1. bare copper(111), reaction C2H5S2* → C2H4S + SH* at a full inhibitor layer of 1,2-ethanedithiol (bound by ethanedithiol → C2H5S2* + ½ H2; 6.1 per nm²), 1.48 nm² cell: transition-state theory on r²SCAN+rVV10 (remark: this method missed its lab check on layers' densities and losses; its electronic state is in doubt; with estimated vibrations) activation energy of the forward reaction from the local Arrhenius slope at 250 °C 1.72 eV, base-10 logarithm of the forward frequency factor in s⁻¹ at 250 °C 13.3, common logarithm of the forward-reaction rate coefficient in s⁻¹ at 250 °C -3.3, log kb (base 10, backward reaction, s⁻¹) at 250 °C 6.2
2. amorphous HfO2 with 6.7 OH per nm², reaction C2H6ClOSi* + H* → C2H7ClOSi at a full inhibitor layer of dichlorodimethylsilane (bound by SiMe2Cl2 + H* → SiC2H6Cl* + HCl; 3.3 per nm²), 1.19 nm² cell: transition-state theory on rev-vdW-DF2//r²SCAN+rVV10 (remark: r2SCAN+rVV10 missed its lab check on layers' densities and losses; one patch of a glass that a learned potential made; the saddle may be that of another motion) activation energy of the forward reaction from the local Arrhenius slope at 250 °C 0.61 eV, common logarithm of the forward-reaction rate coefficient in s⁻¹ at 250 °C 8.0, log kb (base 10, backward reaction, s⁻¹) at 250 °C 11.4
3. bare W(110), reaction C8H20NSi* → CH2* + C7H18NSi* at a full inhibitor layer of (tert-butyl)(dimethylamino)dimethylsilane (bound by SiMe2(tBu)(NMe2) → SiC8H20N* + ½ H2; 2.0 per nm²), 1.48 nm² cell: transition-state theory on optB88-vdW//r²SCAN+rVV10 (remark: r2SCAN+rVV10 missed its lab check on layers' densities and losses; with estimated vibrations) activation energy of the forward reaction from the local Arrhenius slope at 250 °C 0.57 eV, common logarithm of the forward-reaction rate coefficient in s⁻¹ at 250 °C 7.5, log10(forward TOF / s⁻¹) at 250 °C, without the back reaction 7.5